Crystal & Symmetry & Case & Method & Calculated band gap [eV] \\
\hline
ordered Cs0.5Rb0.5CaAs & #99 & - & PBE0 & 2.60 \\
θ-MnN & #139 & +3% uniaxial strain along [110] & HSE06 hybrid DFT & 0.00 \\